Calculated properties

At the DFT-r2SCAN level, Sc3RuIn3Si2 (P-62m) shows an average imaginary part of the interband relative permittivity (800–2500 nm) of 21.